Calculated properties

Q: What does PBE give for ordered Mg0.5Zn0.5F2 (Cmmm, No. 65)?
A: The enthalpy of formation is -2.9 eV atom⁻¹.

Task: estimate the PBE+D3(BJ) result for CuGaO2 (P3m1, No. 156).
Answer: electronic density of states near the Fermi level (within about 0.4 eV) 0.386 states/eV per atom, DOS spin polarization near E_F -20.64 % and highest spin magnetic moment among all atomic sites 0.288 μ_B